DFT results

[PBEsol] cubic KRbReBr6 (potassium rubidium rhenium bromide) (F-43m, no. 216) (remark: not the ground state; doubtful: the cell and its end members may not have kept one structure): ΔH_mix relative to Rb2ReBr6 (Fm-3m) and K2ReBr6 (Fm-3m) = 0.381 meV/atom